Formula	Space group	Case	Functional	Result
scheelite-type barium tungstate	-	-2% (001) biaxial strain	BLYP	theoretical VBM–CBM gap 4.86 eV
Ga2AlPSb2	Imm2	-	GGA-PBEsol	atomic volume 25.7 Å³/atom
ordered LaCuSb0.5P0.5	P-6m2	in the La2Pt2SbP lattice	TM	mean density of states in a window of roughly ±0.2 eV centred on EF 0.890 states/eV per atom
ordered ScW0.5Mo0.5	P4mm	-	r²SCAN	atomic volume 19.6 Å³/atom
GaAl2N3	P-3m1	-	r²SCAN	a 2.898 angstrom; c 7.107 angstrom; calculated density 5.322 g/cc; average nearest-neighbor distance ⟨dNN⟩ 2.039 angstrom; shortest Ga–neighbor distance in the first coordination shell 2.088 angstrom; longest center-to-vertex distance in the Ga coordination polyhedron 2.088 angstrom
LuCo3B2	P6/mmm	-	r²SCAN	product of resistivity and electron mean free path along the c direction 4.660 10⁻¹⁶ Ω m²
PtNiO4	C2/m	-	LDA	atomic volume 10.3 Å³/atom
TlHI2	C2/c	-	LDA	electron effective mass m* 0.39 mₑ